Computed values

[MS-PBEl] Zr2O [P-3m1, No. 164] (remark: doubtful: it includes the strain energy of another functional's geometry): formation enthalpy = -1.74 eV/atom
[DFT-HSE06] Cu2PS4 [I-42m] (remark: doubtful: it includes the strain energy of another functional's geometry): formation enthalpy = -0.26 eV/atom
[DFT (LDA)] ZrP2O6F2 [P-3m1, No. 164], two-dimensional crystal, number of layers: 1 (remark: doubtful: it includes the strain energy of another functional's geometry): formation enthalpy = -3.02 eV/atom
[optB88-vdW] Sr2IrCdIn [Cm, No. 8] (remark: doubtful: it includes the strain energy of another functional's geometry): formation enthalpy = -0.34 eV/atom
[HSE06+D3(BJ)] PtNb2S4Se2 [C2/m, No. 12] (remark: doubtful: it includes the strain energy of another functional's geometry): formation enthalpy = -0.97 eV/atom
[DFT-PBEsol] CdBiS2Cl [C2/m]: formation enthalpy = -0.69 eV/atom
[DFT-PBEsol] Zr3Co [Cmcm, No. 63]: formation enthalpy = -0.23 eV/atom
[N12] Y6AlTe2 [P-62m, No. 189] (remark: doubtful: it includes the strain energy of another functional's geometry): formation enthalpy = -0.66 eV/atom
[PET-OMat-S (machine-learned potential)] Ta2MoFe [Fm-3m]: formation enthalpy = -0.17 eV/atom
[DFT-PBEsol] Nb2TaMo3W3 [Cm, No. 8]: formation enthalpy = -0.09 eV/atom
[MACE-MPA-0 (machine-learned potential)] Al3B3N3Sb2P [P31m, No. 157]: formation enthalpy = -0.41 eV/atom
[SevenNet-l3i5 (machine-learned potential)] CaMg3La2Pt4 [C222, No. 21]: formation enthalpy = -0.87 eV/atom
[DFT (LDA)] Fe3Ir [Pmmn, No. 59] (remark: doubtful: it includes the strain energy of another functional's geometry): formation enthalpy = -0.19 eV/atom
[DFT-PBEsol] ordered La3MnIn0.5Ga0.5S7 [P3, No. 143] (remark: not the ground state): formation enthalpy = -1.65 eV/atom
[DFT (LDA)] lithium zinc orthogermanate [Pmn2_1, No. 31] (remark: doubtful: it includes the strain energy of another functional's geometry): formation enthalpy = -2.11 eV/atom
[DFT-r2SCAN] CoNiRu2Cu3 [Imm2, No. 44]: formation enthalpy = 0.24 eV/atom